Simulation summary

crystal & space group & functional & formation energy [eV per atom] \\
\hline
Pd$_4$Ag$_3$Al & I4/mmm, tetragonal & DFT-PBEsol & -0.32 \\